Relaxed structures from a DFT study of a free-standing (001) film of 6 cation layers cut from polar orthorhombic (Pca21) Hf0.5Zr0.5O2; polar axis c, Hf and Zr in alternate planes, 1×2 cell, with 2 × (OH⁻ added on the positive face and H⁺ added on the negative face), doped with 1 Be for Hf and 1 O vacancy per 53 Å² cell

They can include metastable forms, forms that only their symmetry keeps from distorting, and reference structures, such as a clean host or a free molecule. Many lattices were held, and may come from another functional. Learned potentials proposed many of the starting structures, and made any amorphous part.

A film (1 Be, 4 H, 11 Hf, 49 O and 12 Zr atoms), relaxed in r2SCAN+rVV10:
77
Lattice="5.0381 0 0 -0.0032 10.4978 0 0 0 30.8" pbc="T T F"
H 1.375 1.915 7.01
O 2 1.275 7.383
O 2.569 4.205 7.438
H 3.336 4.815 7.393
O 4.568 6.014 8.061
O 0.496 8.633 8.156
O 0.172 3.229 8.289
O 4.267 0.605 8.651
Zr 3.426 2.462 8.674
Hf 1.071 4.932 8.75
Hf 1.056 10.459 8.785
Zr 3.937 7.732 8.854
O 2.242 6.513 9.721
O 2.646 9.21 9.748
O 2.062 1.325 9.995
O 2.567 3.887 9.984
O 0.269 4.656 10.662
O 4.562 7.233 10.669
O 0.322 9.846 10.715
O 4.395 2.106 10.797
Hf 3.582 0.255 11.117
Zr 1.371 8.084 11.13
Hf 3.504 5.388 11.202
Zr 1.182 2.798 11.283
O 2.214 6.621 12.376
O 2.689 9.257 12.353
O 2.195 1.346 12.476
O 2.612 4.026 12.492
O 4.551 0.65 13.095
O 4.539 5.894 13.077
O 0.376 8.501 13.107
O 0.317 3.287 13.19
Zr 3.591 2.43 13.721
Hf 1.236 5.088 13.747
Zr 3.634 7.712 13.675
Hf 1.262 10.316 13.684
O 2.224 6.488 14.938
O 2.643 9.134 14.919
O 2.207 1.228 14.991
O 2.641 3.878 15.007
O 4.549 1.962 15.634
O 0.293 4.597 15.601
O 4.525 7.201 15.601
O 0.274 9.827 15.552
Hf 3.6 0.186 16.22
Hf 3.593 5.398 16.241
Zr 1.235 8.046 16.168
Zr 1.259 2.81 16.272
O 2.214 6.607 17.446
O 2.607 9.254 17.425
O 2.235 1.367 17.526
O 2.666 4.034 17.537
O 4.597 0.651 18.101
O 4.626 5.96 18.137
O 0.294 8.551 18.101
O 0.319 3.333 18.151
Zr 3.53 7.682 18.605
Hf 1.269 10.297 18.739
Zr 3.633 2.47 18.771
Hf 1.331 5.108 18.892
O 2.812 9.197 19.897
O 2.602 3.726 20.03
O 2.275 6.688 20.026
O 2.241 1.157 20.051
O 0.359 4.627 20.648
O 4.689 1.833 20.66
O 0.325 9.605 20.7
Hf 3.592 0.077 21.201
Zr 1.318 2.781 21.214
Zr 1.593 8.123 21.416
Be 0.512 5.318 22.015
O 0.57 6.771 22.353
O 2.564 1.572 22.533
O 2.817 9.262 22.49
O 0.934 4.06 22.927
H 2.385 1.298 23.436
H 1.338 4.15 23.79

A film (1 Be, 4 H, 11 Hf, 49 O and 12 Zr atoms), relaxed in r2SCAN+rVV10:
77
Lattice="5.0381 0 0 -0.0032 10.4978 0 0 0 30.7" pbc="T T F"
H 1.368 1.895 6.999
O 1.994 1.253 7.367
O 2.563 4.184 7.422
H 3.331 4.795 7.378
O 4.562 5.992 8.044
O 0.488 8.613 8.136
O 0.167 3.205 8.274
O 4.26 0.584 8.645
Zr 3.419 2.443 8.659
Hf 1.065 4.911 8.733
Zr 3.931 7.711 8.836
Hf 1.051 10.437 8.768
O 2.235 6.491 9.704
O 2.638 9.187 9.728
O 2.054 1.306 9.976
O 2.561 3.868 9.967
O 0.264 4.637 10.645
O 4.555 7.212 10.652
O 0.319 9.823 10.699
O 4.386 2.088 10.783
Hf 3.577 0.234 11.095
Zr 1.366 8.059 11.113
Hf 3.5 5.366 11.186
Zr 1.175 2.779 11.265
O 2.686 9.234 12.332
O 2.211 6.599 12.36
O 2.189 1.323 12.452
O 2.607 4.005 12.476
O 4.545 0.628 13.069
O 4.535 5.872 13.062
O 0.372 8.476 13.086
O 0.313 3.269 13.172
Zr 3.585 2.408 13.697
Hf 1.234 5.067 13.732
Zr 3.629 7.693 13.655
Hf 1.256 10.295 13.658
O 2.221 6.47 14.921
O 2.638 9.115 14.896
O 2.202 1.208 14.962
O 2.639 3.856 14.996
O 0.266 9.801 15.52
O 4.551 1.942 15.594
O 0.296 4.581 15.591
O 4.521 7.178 15.584
Zr 1.229 8.034 16.144
Hf 3.593 0.17 16.194
Hf 3.597 5.378 16.22
Zr 1.252 2.78 16.258
O 2.205 6.578 17.428
O 2.596 9.235 17.403
O 2.245 1.355 17.486
O 2.673 4.014 17.531
O 4.615 0.649 18.038
O 0.313 3.334 18.141
O 4.619 5.936 18.13
O 0.283 8.523 18.076
Zr 3.518 7.684 18.599
Hf 1.255 10.264 18.739
Zr 3.636 2.421 18.763
Hf 1.355 5.105 18.812
O 2.818 9.165 19.88
O 2.304 1.118 19.951
O 2.263 6.624 20.005
O 2.569 3.755 20.069
H 4.231 4.622 20.489
O 4.734 1.818 20.616
O 0.156 4.73 20.635
O 0.355 9.628 20.679
Hf 3.568 0.098 21.262
Zr 1.447 2.572 21.311
Zr 1.595 8.12 21.403
Be 0.561 5.346 22.063
O 2.565 1.474 22.43
O 0.581 6.778 22.377
O 2.88 9.132 22.452
O 1.092 4.091 22.827
H 1.481 4.14 23.701

A film (1 Be, 4 H, 11 Hf, 49 O and 12 Zr atoms), relaxed in r2SCAN+rVV10:
77
Lattice="5.0381 0 0 -0.0032 10.4978 0 0 0 30.6" pbc="T T F"
H 1.489 1.915 6.976
O 2.114 1.276 7.353
O 2.679 4.205 7.406
H 3.446 4.816 7.36
O 4.681 6.016 8.029
O 0.605 8.641 8.113
O 0.282 3.229 8.263
O 4.378 0.61 8.632
Zr 3.535 2.466 8.644
Hf 1.182 4.935 8.721
Zr 4.05 7.735 8.82
Hf 1.168 10.459 8.754
O 2.356 6.516 9.684
O 2.758 9.211 9.723
O 2.175 1.328 9.966
O 2.68 3.89 9.953
O 0.384 4.656 10.631
O 4.681 7.238 10.633
O 0.434 9.844 10.678
O 4.505 2.111 10.784
Hf 3.698 0.255 11.086
Zr 1.488 8.09 11.104
Hf 3.618 5.393 11.167
Zr 1.301 2.799 11.254
O 2.333 6.628 12.338
O 2.805 9.266 12.34
O 2.309 1.34 12.448
O 2.731 4.03 12.466
O 4.659 5.903 13.023
O 4.679 0.641 13.053
O 0.498 8.515 13.08
O 0.447 3.286 13.164
Zr 3.757 7.72 13.642
Zr 3.719 2.42 13.674
Hf 1.341 5.101 13.712
Hf 1.38 10.315 13.675
O 2.351 6.5 14.885
O 2.772 9.134 14.941
O 2.353 1.216 14.952
O 2.786 3.877 14.998
O 4.698 1.924 15.538
O 0.414 4.611 15.549
O 4.69 7.207 15.504
O 0.411 9.842 15.603
Hf 3.724 0.207 16.229
Zr 1.384 2.784 16.169
Hf 3.684 5.436 16.188
Zr 1.374 8.041 16.181
O 2.398 6.687 17.372
O 2.378 1.418 17.48
O 2.789 9.307 17.505
O 2.721 4.08 17.646
O 0.36 3.246 17.903
O 4.768 6.053 17.89
O 4.722 0.714 18.194
O 0.482 8.568 18.225
Hf 1.154 4.963 18.728
Zr 3.72 7.708 18.654
Hf 1.448 10.402 18.753
Zr 3.738 2.533 18.866
O 2.231 6.493 19.782
O 4.463 4.349 19.899
O 2.467 1.186 19.982
O 2.866 9.076 20.104
O 1.839 4.057 20.601
O 4.622 6.967 20.612
O 4.776 2.039 20.743
O 0.507 9.781 20.714
Be 0.328 3.511 21.02
Zr 1.319 7.882 20.993
Hf 3.861 0.27 21.083
Zr 3.273 5.418 21.284
O 4.704 4.27 22.392
O 2.195 6.758 22.37
O 3.378 10.475 22.945
H 0.185 4.492 23.166
H 2.787 0.289 23.624

A film (1 Be, 4 H, 11 Hf, 49 O and 12 Zr atoms), relaxed in r2SCAN+rVV10:
77
Lattice="5.0381 0 0 -0.0032 10.4978 0 0 0 30.8" pbc="T T F"
H 1.498 1.913 6.99
O 2.122 1.275 7.369
O 2.686 4.205 7.423
H 3.453 4.816 7.376
O 4.688 6.015 8.045
O 0.609 8.641 8.127
O 0.289 3.229 8.276
O 4.385 0.61 8.65
Zr 3.542 2.466 8.66
Hf 1.189 4.934 8.736
Zr 4.056 7.734 8.834
Hf 1.175 10.459 8.77
O 2.362 6.516 9.7
O 2.764 9.209 9.738
O 2.181 1.327 9.982
O 2.687 3.889 9.969
O 0.39 4.655 10.647
O 4.687 7.237 10.647
O 0.441 9.843 10.694
O 4.513 2.111 10.8
Hf 3.705 0.254 11.101
Zr 1.494 8.089 11.12
Hf 3.624 5.392 11.183
Zr 1.309 2.799 11.271
O 2.339 6.628 12.354
O 2.811 9.266 12.356
O 2.316 1.339 12.464
O 2.738 4.03 12.482
O 4.666 5.903 13.039
O 4.686 0.64 13.069
O 0.504 8.514 13.096
O 0.454 3.285 13.181
Zr 3.725 2.419 13.69
Hf 1.348 5.1 13.729
Zr 3.764 7.72 13.658
Hf 1.387 10.314 13.69
O 2.357 6.5 14.902
O 2.358 1.216 14.967
O 2.792 3.877 15.015
O 2.778 9.134 14.957
O 4.695 7.206 15.522
O 4.703 1.924 15.554
O 0.419 4.611 15.565
O 0.417 9.842 15.618
Hf 3.729 0.206 16.244
Zr 1.389 2.785 16.185
Hf 3.689 5.436 16.206
Zr 1.38 8.041 16.197
O 2.404 6.687 17.389
O 2.381 1.418 17.494
O 2.794 9.307 17.52
O 2.724 4.079 17.664
O 0.363 3.244 17.92
O 4.771 6.049 17.91
O 4.724 0.714 18.206
O 0.486 8.567 18.237
Hf 1.156 4.958 18.749
Zr 3.725 7.707 18.67
Hf 1.451 10.402 18.765
Zr 3.74 2.528 18.883
O 2.235 6.49 19.802
O 4.466 4.345 19.922
O 2.468 1.182 19.995
O 2.866 9.075 20.116
O 1.84 4.055 20.62
O 4.628 6.966 20.631
O 0.501 9.777 20.724
O 4.781 2.028 20.759
Be 0.33 3.499 21.039
Zr 1.326 7.883 21.01
Hf 3.862 0.262 21.1
Zr 3.276 5.416 21.302
O 4.697 4.258 22.405
O 2.213 6.772 22.391
O 3.248 10.472 22.929
H 0.112 4.355 23.243
H 3.54 10.253 23.81

A film (1 Be, 4 H, 11 Hf, 49 O and 12 Zr atoms), relaxed in r2SCAN+rVV10:
77
Lattice="5.0381 0 0 -0.0032 10.4978 0 0 0 30.8" pbc="T T F"
H 2.141 1.54 6.992
H 3.356 4.988 7.528
O 2.655 4.389 7.838
O 2.366 1.318 7.901
O 4.97 6.386 7.977
O 0.13 9.3 8.051
O 0.138 3.459 8.161
Hf 1.039 5.095 8.996
Zr 3.61 2.794 9.058
Zr 4.214 7.848 9.131
Hf 1.222 10.467 9.132
O 2.762 9.339 9.704
O 2.662 6.433 9.815
O 4.937 1.291 10.089
O 2.284 3.876 10.318
O 2.432 1.318 10.397
O 0.095 6.559 10.52
O 4.823 3.914 10.625
O 0.108 9.164 10.714
Hf 3.569 5.38 11.387
Hf 3.62 10.488 11.38
Zr 1.187 2.562 11.54
Zr 0.93 7.682 12.075
O 2.332 9.282 12.447
O 2.384 6.454 12.644
O 2.762 3.914 12.748
O 4.938 0.825 12.817
O 2.474 1.304 12.817
O 4.953 5.958 12.961
O 0.417 3.288 13.356
O 0.075 8.647 13.625
Zr 3.713 2.463 13.993
Hf 1.426 5.068 13.964
Zr 1.378 10.333 13.958
Be 4.25 8.445 14.941
O 2.838 9.156 15.211
O 2.35 1.213 15.295
O 2.77 3.841 15.31
O 2.235 6.406 15.336
O 4.771 1.807 15.724
O 0.327 4.538 15.764
O 4.644 7.264 15.935
O 0.321 9.727 15.858
Zr 1.354 2.79 16.488
Hf 3.711 5.459 16.479
Zr 1.472 7.976 16.483
Hf 3.679 0.22 16.577
O 2.357 1.418 17.821
O 2.392 6.646 17.828
O 2.749 9.273 17.781
O 2.782 4.058 17.918
O 0.365 3.273 18.215
O 4.781 5.98 18.284
O 4.685 0.743 18.43
O 0.423 8.563 18.438
Hf 1.356 5.055 19.03
Zr 3.778 7.668 19.033
Hf 1.345 10.346 19.028
Zr 3.752 2.533 19.199
O 2.284 1.148 20.32
O 2.346 6.449 20.329
O 2.701 9.08 20.258
O 4.986 4.267 20.356
O 2.478 3.869 20.674
O 0.235 9.669 21.015
O 4.614 1.786 21.069
O 4.762 6.984 21.06
Hf 3.463 0.048 21.554
Hf 3.77 5.322 21.598
Zr 1.501 8.036 21.563
Zr 0.957 2.969 21.788
O 2.543 9.26 22.786
O 2.302 1.637 22.863
O 4.879 4.192 22.882
O 2.337 6.344 22.859
H 2.199 1.37 23.781
H 2.421 6.467 23.808

A film (1 Be, 4 H, 11 Hf, 49 O and 12 Zr atoms), relaxed in r2SCAN+rVV10:
77
Lattice="5.0381 0 0 -0.0032 10.4978 0 0 0 31" pbc="T T F"
H 1.968 1.263 7.007
H 3.122 5.007 7.848
O 2.117 1.196 7.954
O 2.374 4.41 8.027
O 4.99 9.195 8.207
O 4.775 6.289 8.396
O 4.95 3.488 8.585
Zr 3.275 2.671 9.113
Hf 0.989 10.456 9.303
Hf 0.894 5.019 9.426
Zr 4.078 7.843 9.395
O 4.522 1.162 9.895
O 2.474 9.194 10.096
O 2.46 6.514 10.281
O 2.479 3.858 10.536
O 2.094 1.324 10.567
O 5.028 9.264 10.8
O 4.984 6.703 10.923
O 0.035 4.078 11.165
Hf 3.616 0.246 11.575
Zr 1.443 7.992 11.637
Hf 3.547 5.299 11.743
Zr 1.287 2.629 12.154
O 0.207 0.813 12.674
O 2.802 9.239 12.754
O 2.359 6.653 12.926
O 2.481 4.097 12.982
O 2.673 1.326 13.053
O 0.423 8.591 13.444
O 4.693 5.893 13.504
O 0.29 3.263 13.922
Zr 1.472 10.411 14.117
Zr 3.781 7.705 14.174
Hf 1.331 5.091 14.311
Be 4.205 2.997 14.992
O 2.762 9.124 15.366
O 2.952 3.879 15.514
O 2.382 6.5 15.466
O 2.258 1.14 15.592
O 0.324 9.809 15.922
O 4.751 7.164 15.985
O 4.701 1.977 16.086
O 0.499 4.6 16.176
Hf 3.732 0.247 16.714
Zr 1.491 2.748 16.701
Hf 3.749 5.454 16.746
Zr 1.4 8.103 16.663
O 2.75 9.325 17.942
O 2.41 6.686 17.966
O 2.425 1.453 18.069
O 2.861 4.077 18.142
O 0.472 3.263 18.477
O 4.801 6.038 18.507
O 0.401 8.624 18.535
O 4.726 0.754 18.614
Hf 1.379 5.06 19.215
Zr 3.765 7.714 19.211
Hf 1.382 10.394 19.223
Zr 3.824 2.543 19.393
O 2.714 9.111 20.439
O 2.313 1.176 20.535
O 2.358 6.491 20.498
O 5.015 4.319 20.56
O 2.505 3.914 20.879
O 0.253 9.692 21.17
O 4.654 1.816 21.278
O 4.766 7.038 21.258
Hf 3.489 0.08 21.749
Zr 1.513 8.064 21.749
Hf 3.791 5.362 21.791
Zr 0.989 3.018 21.991
O 2.337 6.373 23.04
O 2.553 9.293 22.969
O 2.332 1.68 23.067
O 4.899 4.239 23.079
H 2.227 1.416 23.985
H 2.396 6.477 23.993

A film (1 Be, 4 H, 11 Hf, 49 O and 12 Zr atoms), relaxed in r2SCAN+rVV10:
77
Lattice="5.0381 0 0 -0.0032 10.4978 0 0 0 30.4" pbc="T T F"
H 1.525 1.933 6.975
O 2.14 1.303 7.377
O 2.697 4.241 7.406
H 3.464 4.851 7.354
O 4.702 6.067 8.033
O 0.609 8.704 8.145
O 0.301 3.27 8.282
O 4.393 0.659 8.71
Zr 3.55 2.517 8.667
Hf 1.204 4.984 8.721
Hf 1.191 0.015 8.798
Zr 4.057 7.78 8.83
O 2.371 6.569 9.684
O 2.77 9.261 9.738
O 2.189 1.393 9.987
O 2.705 3.949 9.955
O 0.409 4.714 10.627
O 4.695 7.298 10.644
O 4.515 2.171 10.836
O 0.47 9.907 10.751
Hf 3.716 0.308 11.113
Zr 1.507 8.128 11.124
Hf 3.649 5.444 11.176
Zr 1.313 2.87 11.273
O 2.365 6.667 12.327
O 2.818 9.296 12.341
O 2.319 1.397 12.45
O 2.746 4.093 12.457
O 4.695 5.953 13.047
O 4.666 0.697 13.129
O 0.455 3.347 13.188
O 0.503 8.564 13.185
Hf 1.396 10.377 13.642
Zr 3.717 2.528 13.679
Zr 3.744 7.701 13.684
Hf 1.408 5.158 13.782
O 2.199 6.718 14.821
O 2.327 1.286 14.944
O 2.695 3.855 14.938
O 2.831 9.262 14.898
O 4.656 2.035 15.646
O 0.418 4.67 15.643
O 4.61 7.217 15.682
O 0.447 9.929 15.687
Zr 1.419 2.882 16.103
Zr 1.395 8.091 16.062
Hf 3.694 0.261 16.16
Be 4.677 5.784 16.305
O 2.238 1.313 17.448
O 2.73 9.257 17.413
O 2.024 6.689 17.534
O 2.14 3.748 17.943
O 4.565 5.837 17.887
O 4.606 0.907 18.188
O 0.252 8.614 18.158
Zr 3.582 7.597 18.488
Hf 1.261 10.317 18.512
Hf 1.21 5.292 18.872
Zr 3.348 2.351 19.026
O 4.836 3.776 19.696
O 2.449 9.037 19.912
O 1.981 1.082 20.016
O 2.611 6.421 19.979
O 2.331 3.771 20.544
O 0.136 6.336 20.513
O 4.331 1.51 20.894
O 4.939 9.187 21.136
Hf 3.785 5.052 21.195
Zr 1.426 7.846 21.274
Hf 3.262 10.3 21.33
Zr 0.851 2.609 21.398
O 4.901 3.962 22.43
O 2.549 6.19 22.48
O 2.057 1.301 22.603
O 2.378 9.021 22.558
H 1.775 0.875 23.418
H 2.667 6.314 23.425

A film (1 Be, 4 H, 11 Hf, 49 O and 12 Zr atoms), relaxed in r2SCAN+rVV10:
77
Lattice="5.0381 0 0 -0.0032 10.4978 0 0 0 31.1" pbc="T T F"
H 1.935 1.287 6.985
O 2.133 1.187 7.92
O 2.527 4.431 8.028
H 3.292 5.039 7.971
O 0.019 9.061 8.324
O 0.065 3.428 8.739
O 4.769 6.236 8.71
Zr 3.353 2.636 9.084
Hf 1.019 10.435 9.291
Hf 1.077 5.019 9.456
Zr 4.089 7.889 9.641
O 4.45 1.054 9.76
O 2.528 9.247 10.146
O 2.421 6.518 10.384
O 2.068 1.356 10.545
O 2.705 3.846 10.584
O 0.112 9.434 10.939
O 0.298 4.358 11.3
O 4.846 6.967 11.311
Hf 3.557 0.235 11.566
Hf 3.626 5.375 11.81
Zr 1.45 8.123 11.944
Zr 1.368 2.685 12.063
O 4.861 1.441 12.516
O 3.096 9.081 12.729
O 2.354 6.54 13.036
O 2.513 1.286 13.062
O 2.806 3.949 13.116
O 4.716 5.865 13.742
O 0.566 8.561 13.71
O 0.572 3.288 13.982
Zr 3.862 7.747 14.239
Zr 3.796 2.378 14.274
Hf 1.436 5.104 14.395
Be 1.728 10.268 15.338
O 2.864 9.175 15.539
O 2.452 1.14 15.589
O 2.921 3.844 15.637
O 2.46 6.495 15.583
O 4.817 1.834 16.086
O 4.778 7.221 16.195
O 0.573 4.626 16.293
O 0.595 9.852 16.33
Zr 1.479 2.749 16.787
Hf 3.827 5.411 16.836
Zr 1.495 7.976 16.828
Hf 3.863 0.183 16.921
O 2.477 1.381 18.116
O 2.474 6.6 18.106
O 2.883 9.23 18.108
O 2.914 4.018 18.254
O 0.502 3.211 18.555
O 4.858 5.97 18.627
O 4.783 0.711 18.786
O 0.521 8.53 18.764
Hf 1.442 5.008 19.328
Hf 1.472 10.328 19.317
Zr 3.845 7.645 19.355
Zr 3.861 2.511 19.532
O 2.382 1.125 20.62
O 2.415 6.431 20.623
O 2.776 9.063 20.58
O 0.02 4.245 20.665
O 2.55 3.853 20.993
O 4.694 1.773 21.418
O 4.826 6.975 21.381
O 0.309 9.647 21.356
Hf 3.544 0.028 21.878
Hf 3.839 5.311 21.906
Zr 1.566 8.026 21.88
Zr 1.032 2.966 22.12
O 2.613 9.243 23.108
O 2.37 1.617 23.18
O 4.95 4.196 23.197
O 2.397 6.317 23.162
H 2.218 1.291 24.072
H 2.463 6.418 24.115

A film (1 Be, 4 H, 11 Hf, 49 O and 12 Zr atoms), relaxed in r2SCAN+rVV10:
77
Lattice="5.0381 0 0 -0.0032 10.4978 0 0 0 30" pbc="T T F"
H 1.288 1.893 7.009
O 1.898 1.268 7.428
H 3.214 4.819 7.43
O 2.447 4.208 7.479
O 4.457 6.025 8.124
O 0.348 8.67 8.151
O 0.051 3.234 8.373
Zr 3.291 2.48 8.732
O 4.147 0.63 8.775
Hf 0.961 4.944 8.806
Hf 0.938 10.46 8.835
Zr 3.841 7.744 8.926
O 2.138 6.523 9.786
O 2.522 9.217 9.791
O 1.929 1.344 10.038
O 2.455 3.905 10.033
O 0.162 4.662 10.712
O 4.472 7.241 10.738
O 0.207 9.834 10.757
O 4.239 2.13 10.92
Hf 3.469 0.245 11.149
Hf 3.404 5.399 11.248
Zr 1.288 8.103 11.232
Zr 1.039 2.806 11.338
O 2.167 6.626 12.449
O 2.636 9.26 12.409
O 2.071 1.32 12.492
O 2.503 4.017 12.528
O 4.513 5.892 13.13
O 4.472 0.685 13.201
O 0.333 8.533 13.169
O 0.221 3.273 13.271
Zr 3.417 2.428 13.663
Zr 3.611 7.69 13.708
Hf 1.175 10.368 13.836
Hf 1.19 5.074 13.859
O 2.091 1.388 15.024
O 2.255 6.489 15.026
O 2.64 9.141 14.954
O 2.779 3.888 15.055
O 0.351 4.551 15.631
O 0.17 9.847 15.636
O 4.573 7.241 15.704
Be 3.723 9.657 16.042
Hf 3.649 5.369 16.311
Zr 1.345 8.103 16.267
Zr 1.442 2.769 16.432
O 4.654 2.539 17.153
O 2.978 9.299 17.376
O 2.355 6.706 17.572
O 2.461 4.127 17.652
O 2.156 1.471 17.918
O 4.799 5.863 18.025
O 0.593 8.701 18.154
Zr 3.89 7.734 18.568
Zr 3.71 2.491 18.915
Hf 1.593 10.339 19.02
Hf 1.458 5.395 19.116
O 4.887 0.846 19.398
O 0.152 3.756 19.938
O 3.072 9.097 19.912
O 2.962 6.562 20.056
O 2.657 4.005 20.184
O 2.568 1.22 20.5
O 0.453 6.469 20.63
O 0.713 9.359 20.848
Hf 4.147 0.015 21.295
Hf 4.07 5.058 21.376
Zr 2.074 7.949 21.408
Zr 1.374 2.854 21.571
O 0.072 1.479 22.223
O 0.554 4.407 22.469
O 3.163 9.207 22.461
O 3.115 3.408 22.594
O 2.764 6.23 22.588
H 3.8 2.788 22.898
H 2.097 5.641 22.991

A film (1 Be, 4 H, 11 Hf, 49 O and 12 Zr atoms), relaxed in r2SCAN+rVV10:
77
Lattice="5.0381 0 0 -0.0032 10.4978 0 0 0 30.4" pbc="T T F"
H 1.492 2.816 7.008
H 3.623 5.411 7.076
O 2.286 3.27 7.311
O 2.944 6.014 7.419
O 4.902 3.891 7.907
O 4.875 0.804 8.233
O 0.456 6.785 8.163
Hf 1.405 4.989 8.53
Zr 3.777 2.413 8.553
Zr 3.779 7.462 8.772
Be 0.861 0.387 9.301
O 2.174 1.219 9.676
O 2.816 9.049 9.664
O 2.75 3.874 9.829
O 2.407 6.405 9.886
O 0.389 9.799 10.382
O 0.415 4.577 10.46
O 4.588 1.951 10.56
O 4.629 7.153 10.662
Hf 3.6 0.105 10.942
Zr 1.417 8.025 11.02
Zr 1.358 2.78 11.09
Hf 3.711 5.309 11.186
O 2.295 1.278 12.275
O 2.737 9.214 12.257
O 2.736 3.922 12.383
O 2.303 6.558 12.363
O 4.655 0.569 12.897
O 0.416 3.239 12.986
O 4.654 5.812 13.038
O 0.434 8.479 12.956
Zr 3.723 2.33 13.558
Hf 1.375 5.016 13.645
Zr 3.721 7.644 13.571
Hf 1.339 10.259 13.569
O 2.341 1.142 14.83
O 2.738 9.057 14.831
O 2.779 3.797 14.909
O 2.335 6.415 14.879
O 4.699 1.838 15.406
O 0.416 4.522 15.479
O 4.665 7.132 15.456
O 0.383 9.762 15.471
Hf 3.689 0.119 16.118
Zr 1.364 2.7 16.091
Hf 3.715 5.351 16.117
Zr 1.361 7.973 16.096
O 2.345 1.328 17.384
O 2.355 6.569 17.384
O 2.737 9.208 17.372
O 2.793 3.976 17.533
O 0.388 3.191 17.844
O 4.748 5.929 17.894
O 4.659 0.67 18.014
O 0.379 8.507 18
Hf 1.332 4.98 18.618
Zr 3.715 7.61 18.616
Hf 1.331 10.296 18.595
Zr 3.744 2.45 18.782
O 2.655 9.022 19.845
O 2.266 1.09 19.886
O 2.303 6.4 19.904
O 4.95 4.222 19.95
O 2.439 3.821 20.273
O 0.193 9.612 20.601
O 4.587 1.732 20.665
O 4.712 6.941 20.653
Hf 3.423 10.49 21.139
Hf 3.728 5.274 21.187
Zr 1.45 7.986 21.152
Zr 0.916 2.933 21.385
O 2.261 1.579 22.441
O 2.279 6.285 22.439
O 2.497 9.211 22.372
O 4.832 4.15 22.477
H 2.119 1.261 23.338
H 2.34 6.385 23.392

A film (1 Be, 4 H, 11 Hf, 49 O and 12 Zr atoms), relaxed in r2SCAN+rVV10:
77
Lattice="5.0381 0 0 -0.0032 10.4978 0 0 0 30.8" pbc="T T F"
H 4.194 0.92 6.99
O 3.522 1.054 7.664
H 3.501 5.016 7.675
O 2.759 4.392 7.79
O 4.846 6.323 8.315
O 0.331 3.327 8.551
Zr 3.59 2.594 8.92
Hf 1.184 5.064 9.044
O 0.484 9.234 9.06
Zr 4.091 7.964 9.215
Be 1.389 10.286 9.927
O 2.356 6.596 10.043
O 2.134 1.251 10.109
O 2.774 9.315 10.222
O 2.608 3.925 10.292
O 4.52 1.979 10.779
O 0.281 4.683 10.897
O 4.636 7.316 11.029
Zr 1.253 2.785 11.443
O 0.553 10.042 11.401
Hf 3.655 0.277 11.539
Hf 3.555 5.449 11.512
Zr 1.425 8.127 11.5
O 2.267 1.419 12.712
O 2.231 6.645 12.7
O 2.632 4.058 12.771
O 2.774 9.264 12.768
O 0.304 3.307 13.34
O 4.554 5.923 13.365
O 4.548 0.735 13.453
O 0.425 8.489 13.528
Zr 3.602 2.515 14.043
Hf 1.238 5.096 14.016
Zr 3.651 7.729 14.035
Hf 1.257 10.338 13.95
O 2.189 1.247 15.248
O 2.61 3.909 15.333
O 2.215 6.504 15.253
O 2.638 9.173 15.278
O 0.24 4.603 15.825
O 4.527 1.979 15.891
O 4.532 7.217 15.914
O 0.266 9.883 15.904
Hf 3.557 0.224 16.536
Zr 1.222 2.792 16.526
Hf 3.571 5.445 16.544
Zr 1.241 8.097 16.494
O 2.204 1.425 17.812
O 2.209 6.67 17.784
O 2.605 9.308 17.798
O 2.643 4.074 17.951
O 0.242 3.305 18.262
O 4.601 6.015 18.32
O 0.246 8.602 18.415
O 4.52 0.771 18.453
Hf 1.193 5.084 19.048
Zr 3.579 7.71 19.024
Hf 1.193 10.39 19.018
Zr 3.605 2.544 19.207
O 2.127 1.188 20.311
O 2.174 6.502 20.317
O 2.526 9.119 20.265
O 4.814 4.317 20.376
O 2.301 3.922 20.697
O 0.063 9.711 21.02
O 4.447 1.833 21.093
O 4.584 7.038 21.073
Hf 3.294 0.09 21.558
Hf 3.595 5.375 21.608
Zr 1.32 8.086 21.571
Zr 0.779 3.032 21.812
O 2.366 9.31 22.793
O 2.122 1.676 22.865
O 4.697 4.252 22.901
O 2.142 6.383 22.855
H 1.98 1.356 23.761
H 2.194 6.477 23.81

A film (1 Be, 4 H, 11 Hf, 49 O and 12 Zr atoms), relaxed in r2SCAN+rVV10:
77
Lattice="5.0381 0 0 -0.0032 10.4978 0 0 0 30.7" pbc="T T F"
H 2.53 0.929 6.984
O 3.324 1.292 7.382
H 3.519 5.06 7.592
O 2.777 4.436 7.705
O 4.862 6.327 8.22
O 0.358 3.314 8.469
Zr 3.58 2.613 8.807
Hf 1.192 5.056 8.945
O 0.46 9.264 8.963
Zr 4.099 7.954 9.129
Be 1.377 10.279 9.855
O 2.142 1.234 10.02
O 2.368 6.585 9.959
O 2.768 9.3 10.124
O 2.627 3.908 10.188
O 4.533 1.948 10.668
O 0.296 4.672 10.809
O 4.65 7.307 10.938
Zr 1.255 2.768 11.337
O 0.563 10.022 11.323
Hf 3.659 0.265 11.444
Hf 3.568 5.434 11.421
Zr 1.44 8.108 11.418
O 2.273 1.405 12.615
O 2.245 6.627 12.612
O 2.641 4.041 12.67
O 2.787 9.246 12.675
O 0.311 3.29 13.24
O 4.565 5.908 13.272
O 4.554 0.719 13.359
O 0.439 8.468 13.442
Zr 3.609 2.498 13.946
Hf 1.248 5.076 13.919
Zr 3.662 7.714 13.946
Hf 1.264 10.323 13.854
O 2.197 1.23 15.151
O 2.618 3.892 15.236
O 2.224 6.486 15.159
O 2.647 9.157 15.184
O 0.248 4.585 15.728
O 4.535 1.962 15.795
O 4.54 7.2 15.822
O 0.274 9.865 15.809
Hf 3.565 0.207 16.44
Zr 1.23 2.775 16.43
Hf 3.58 5.427 16.45
Zr 1.25 8.079 16.398
O 2.212 1.408 17.716
O 2.217 6.653 17.69
O 2.614 9.29 17.703
O 2.65 4.055 17.854
O 0.249 3.288 18.164
O 4.609 5.996 18.226
O 0.255 8.584 18.319
O 4.528 0.753 18.357
Zr 3.589 7.693 18.929
Hf 1.201 10.371 18.923
Hf 1.202 5.066 18.952
Zr 3.612 2.526 19.111
O 2.135 1.169 20.217
O 2.182 6.482 20.223
O 2.533 9.099 20.17
O 4.822 4.296 20.279
O 2.31 3.901 20.599
O 0.07 9.69 20.926
O 4.455 1.812 20.996
O 4.592 7.016 20.978
Hf 3.301 0.069 21.464
Hf 3.604 5.353 21.512
Zr 1.328 8.064 21.476
Zr 0.789 3.01 21.714
O 2.374 9.287 22.698
O 2.13 1.654 22.77
O 4.706 4.23 22.805
O 2.15 6.359 22.76
H 1.99 1.337 23.667
H 2.198 6.447 23.716
